Simulation summary

La8SbP3Te4 [R-3m], neutral P vacancy, 32-atom cell, from the pure elements / r²SCAN+SOC (remark: doubtful: it includes the strain energy of another functional's geometry) / formation energy E<sub>f</sub> 4.6 eV
O<sub>9</sub>ScSr<sub>3</sub>Ta<sub>2</sub> [P-3m1], substitutional K impurity at the Sr site (K<sub>Sr</sub>) (site 2 of 2), substituted fraction x = 1/6 / HSE / density of states N(E) averaged over approximately E<sub>F</sub> ± 0.4 eV 0.140 states/eV per atom
AlB2-type B<sub>2</sub>U / PBEsol+SOC / density of states N(E) averaged over approximately E<sub>F</sub> ± 0.4 eV 1.052 states/eV per atom
RuSiY [P4/nmm] / optB86b-vdW / density of states N(E) averaged over approximately E<sub>F</sub> ± 0.4 eV 0.649 states/eV per atom
LiNbO3-type ZnGeO3 [R3c], Re substituting for Ge, 1 in 8 / HISS / computed energy separation between the highest filled and lowest empty states 3.352 eV / net spin magnetic moment per cell 3 Bohr magnetons
I<sub>2</sub>PdTe [P2<sub>1</sub>/m], free-standing 2D crystal, 2 layers thick / TM / ionization potential 5.5 eV
Au5In [P4/mmm], Hg substituting for In, 1 in 4 / GGA-PBEsol / substitution energy E<sub>sub</sub> 0.6 eV
AsP5 [Cm] / rev-vdW-DF2 / formation enthalpy 0.0 eV per atom